Task: estimate the r2SCAN result for the complex formed by carbon replacing silicon and a vacant nitrogen site (C_{Si}–Va_{N}) in beta-Si3N4 (N site, CN = 3 (Si), d_avg = 1.73 Å, M = 0 μB (q = +3), 1 μB (q = +2)) (remark: one charge is never the lowest (negative U); from an extrapolated curve; such values missed their lab check).
Answer: relaxation energy (charge +3, from the geometry of charge +2) 1.80 eV and Huang Rhys factor (charge +3, from the geometry of charge +2) 59